Simulation summary

Calculations on LiLa$_2$TaO$_6$ (P2$_1$/c) (+1.2% shear, axes [100] and [010]) with DFT-PBEsol yield a calculated E$_{gap}$ of 3.90 eV. With HSE03+SOC, we obtain for La$_3$Pt$_2$Ge$_2$ (Immm) (using the La$_3$Ni$_2$Ge$_2$ cell parameters) a calculated E$_{gap}$ of 0.00 eV.